[MACE-MPA-0+D3(BJ) (machine-learned potential)] MgAlGaTe4 (C2): enthalpy of mixing ΔH_mix from the I-4 end members MgGa2Te4 and MgAl2Te4 = 0.431 meV/atom